Simulation summary

OFR2 run on PdAu3Al (C2/m), neutral N interstitial, 30-atom cell finished: average DOS within approximately ±0.4 eV of the Fermi level = 0.295 states/eV per atom
r²SCAN run on tetragonal RhPd4Zn5 (P4/mmm), Al(Zn) defect (site 1 of 3), sublattice concentration 1/20 finished: ΔE_sub = -0.63 eV
TASK run on monoclinic BaScAuSe3 (P2_1/m), (010) surface plane, thickness t = 8.1 Å finished: conduction band minimum below the vacuum level = 2.44 eV
OFR2 run on Co3AuN (Pm-3m) finished: magnetic moment per atom = 0.90 μB per atom
GGA-PBEsol run on TiAuAl (F-43m) finished: me* = 0.60 m0
HSE run on rhombohedral Ca3Lu4O9 (R3), neutral Vac(Lu) defect (site 1 of 4), 32-site supercell finished: calculated width of the largest electronic gap close to EF = 4.556 eV, calculated energy gap between occupied and unoccupied states = 0.189 eV, total magnetization of the cell = 3 μB, maximum atom-resolved spin moment = 0.597 μB
WC run on tetragonal Hf2ZrNi (P4/mmm), (110) surface plane, thickness t = 4.5 Å (remark: doubtful: it includes the strain energy of another functional's geometry) finished: specific surface energy = 1.89 J m⁻²
vdW-DF-cx run on orthorhombic Pt3Ag7 (Pmm2), (110) surface plane, thickness t = 4.6 Å (remark: doubtful: it includes the strain energy of another functional's geometry) finished: specific surface energy = 1.55 J m⁻²